mBEEF predicts that a (10-10)-oriented PtAgBi2 surface in P-3m1, trigonal (7.7 Å thin film) has an electronic density of states near the Fermi level (within about 0.2 eV) of 0.417 states/eV per atom.
HISS predicts that a (1 0 0)-oriented AgSn5Sb4 surface in I4/mmm, tetragonal (9.0 Å thin film) has an electronic density of states near the Fermi level (within about 0.2 eV) of 0.444 states/eV per atom.
PBEsol gives a thin (100)-oriented layer of ScPd7Ge2 (≈8-Å-thick layer, indices in the ordered crystal's lattice basis) an electronic density of states near the Fermi level (within about 0.2 eV) of 0.397 states/eV per atom.
LDA gives a (1 0 0)-oriented TiPt3 surface in I4/mmm, tetragonal (9.7 Å thin film) an electronic density of states near the Fermi level (within about 0.2 eV) of 0.845 states/eV per atom.
SCAN+rVV10 predicts that the (001) surface of TiGa in I41/amd (19.2 Å film) has an electronic density of states near the Fermi level (within about 0.2 eV) of 0.658 states/eV per atom.
r²SCAN gives a (1 0 1)-oriented Nb4VGa3 surface in I4/mcm, tetragonal (11.1 Å thin film) an electronic density of states near the Fermi level (within about 0.2 eV) of 0.825 states/eV per atom.
r2SCAN+rVV10 gives a (11-20)-oriented Cr2TaNbC4 surface in R-3m, rhombohedral (6.1 Å thin film) an electronic density of states near the Fermi level (within about 0.2 eV) of 0.410 states/eV per atom, a spin polarization P close to the Fermi level of 60.85 % and a maximum atom-resolved spin moment of 2.602 Bohr magnetons.
PBEsol predicts that a (0 1 0)-oriented Ba3IrO6 surface in C2/m, monoclinic (9.0 Å thin film) (remark: not the ground state; doubtful: the cell isn't fully relaxed) has an electronic density of states near the Fermi level (within about 0.2 eV) of 0.313 states/eV per atom, a spin polarization P close to the Fermi level of 87.45 % and a maximum atom-resolved spin moment of 0.943 Bohr magnetons.
r²SCAN gives Sr2BeP2 in Cmc21 an electronic density of states near the Fermi level (within about 0.2 eV) of 0.043 states/eV per atom.
r2SCAN-L gives BaLa2O2 in I4/mmm, tetragonal an electronic density of states near the Fermi level (within about 0.2 eV) of 0.945 states/eV per atom.
r²SCAN gives a (0 1 0)-oriented Ag3Zn3Ga2 surface in C2/m, monoclinic (8.5 Å thin film) (remark: doubtful) an electronic density of states near the Fermi level (within about 0.2 eV) of 0.231 states/eV per atom.
HSE12s predicts that a (1 1 0)-oriented WRhPt surface in Imm2, orthorhombic (8.9 Å thin film) has an electronic density of states near the Fermi level (within about 0.2 eV) of 0.637 states/eV per atom.
r2SCAN+SOC predicts that a (11-20)-oriented La3GeS2 surface in P-3m1, trigonal (8.5 Å thin film) has an electronic density of states near the Fermi level (within about 0.2 eV) of 0.467 states/eV per atom.
HSE06 predicts that the (110) surface of MoRu3Al2 in P4/mmm (8.4 Å film) has an electronic density of states near the Fermi level (within about 0.2 eV) of 0.372 states/eV per atom.
vdW-DF-cx gives Sc4TiAs5 in I4/m, tetragonal an electronic density of states near the Fermi level (within about 0.2 eV) of 0.335 states/eV per atom.
MS-B86bl predicts that the (11-20) surface of TiCrC in R3m (5.9 Å film) has an electronic density of states near the Fermi level (within about 0.2 eV) of 0.681 states/eV per atom.
PBEsol gives a (1 0 0)-oriented MnFeGe surface in Pnma, orthorhombic (12.8 Å thin film) an electronic density of states near the Fermi level (within about 0.2 eV) of 0.645 states/eV per atom, a spin polarization P close to the Fermi level of -29.81 % and a maximum atom-resolved spin moment of 3.327 Bohr magnetons.
PBEsol gives a (11-20)-oriented La5As4Bi surface in R-3m, rhombohedral (6.5 Å thin film) an electronic density of states near the Fermi level (within about 0.2 eV) of 0.594 states/eV per atom.
AM05 gives a (1 0 0)-oriented PdAuAg4 surface in C2/m, monoclinic (4.3 Å thin film) an electronic density of states near the Fermi level (within about 0.2 eV) of 0.331 states/eV per atom.
r²SCAN predicts that a (001) film of VP4 (about 8 Å thick) has an electronic density of states near the Fermi level (within about 0.2 eV) of 0.542 states/eV per atom.
AM05 gives a (0 1 0)-oriented NbWAl6 surface in C2/m, monoclinic (3.9 Å thin film) an electronic density of states near the Fermi level (within about 0.2 eV) of 0.857 states/eV per atom.
PBEsol predicts that a (11-20)-oriented SrAg2Zn surface in R3m, rhombohedral (6.8 Å thin film) (remark: doubtful: the cells may differ in a second way, such as a distortion that only some of them made, so their differences needn't come from the stated change) has an electronic density of states near the Fermi level (within about 0.2 eV) of 0.502 states/eV per atom.
r2SCAN+D3(BJ)-ATM gives a (1 0 0)-oriented Au4Ag5In surface in C2/m, monoclinic (21.7 Å thin film) (remark: doubtful) an electronic density of states near the Fermi level (within about 0.2 eV) of 0.239 states/eV per atom.
r²SCAN gives V4Pd5 in I4/mmm, tetragonal an electronic density of states near the Fermi level (within about 0.2 eV) of 1.081 states/eV per atom.
LDA gives a (11-20)-oriented δ-Al3Ni2 surface in P-3m1, trigonal (4.0 Å thin film) an electronic density of states near the Fermi level (within about 0.2 eV) of 0.707 states/eV per atom.
r²SCAN gives the (001) surface of Ti6C2O in P42/mnm (9.2 Å film) an electronic density of states near the Fermi level (within about 0.2 eV) of 0.784 states/eV per atom.
PBEsol gives a (1 1 0)-oriented Ta2VW3 surface in P4/mmm, tetragonal (4.5 Å thin film) an electronic density of states near the Fermi level (within about 0.2 eV) of 1.297 states/eV per atom.
optPBE-vdW predicts that the (001) surface of YZn2Sn2 in Cmcm (4.3 Å film) (remark: doubtful) has an electronic density of states near the Fermi level (within about 0.2 eV) of 0.666 states/eV per atom.
MGGAC gives a (1 0 0)-oriented Ni2AuZn surface in I-4m2, tetragonal (5.6 Å thin film) an electronic density of states near the Fermi level (within about 0.2 eV) of 1.172 states/eV per atom.
HSE06 gives a (0 1 0)-oriented Sr2PdAg surface in P2_1/m, monoclinic (9.2 Å thin film) an electronic density of states near the Fermi level (within about 0.2 eV) of 0.526 states/eV per atom.
PBEsol gives a (0 1 0)-oriented TaTe2Br2 surface in C2/m, monoclinic (12.5 Å thin film) an electronic density of states near the Fermi level (within about 0.2 eV) of 0.380 states/eV per atom.
rev-vdW-DF2 predicts that a thin (001)-oriented layer of YbPdZn (≈8-Å-thick layer) has an electronic density of states near the Fermi level (within about 0.2 eV) of 0.480 states/eV per atom.